First-principles data

Within r2SCAN+rVV10, amorphous Hf56Zr32Al12 oxynitride with 11% N (remark: a learned potential made the glass) is found to have a harmonic heat capacity (500 K) of 0.389 J/(g K) and a harmonic heat capacity (600 K) of 0.403 J/(g K).
Within r2SCAN+rVV10, amorphous Sn76Zn13Ge11 oxide (remark: a learned potential made the glass) is found to have a harmonic heat capacity (100 K) of 0.164 J/(g K), a harmonic heat capacity (150 K) of 0.246 J/(g K), a harmonic heat capacity (200 K) of 0.309 J/(g K), a harmonic heat capacity (250 K) of 0.358 J/(g K), a harmonic heat capacity (300 K) of 0.393 J/(g K) and a harmonic heat capacity (400 K) of 0.439 J/(g K).
amorphous Si83B17 oxide was studied in r2SCAN+rVV10 (remark: a learned potential made the glass; the cells have voids), where its harmonic heat capacity (100 K) equals 0.272 J/(g K), its harmonic heat capacity (150 K) equals 0.420 J/(g K), its harmonic heat capacity (200 K) equals 0.548 J/(g K), its harmonic heat capacity (250 K) equals 0.657 J/(g K), its harmonic heat capacity (300 K) equals 0.750 J/(g K) and its harmonic heat capacity (400 K) equals 0.896 J/(g K).
Within r2SCAN+rVV10, amorphous La0.79Zr0.21O1.605 (remark: a learned potential made the glass) is found to have a harmonic heat capacity (100 K) of 0.177 J/(g K), a harmonic heat capacity (150 K) of 0.250 J/(g K), a harmonic heat capacity (200 K) of 0.299 J/(g K), a harmonic heat capacity (250 K) of 0.332 J/(g K), a harmonic heat capacity (300 K) of 0.353 J/(g K) and a harmonic heat capacity (400 K) of 0.379 J/(g K).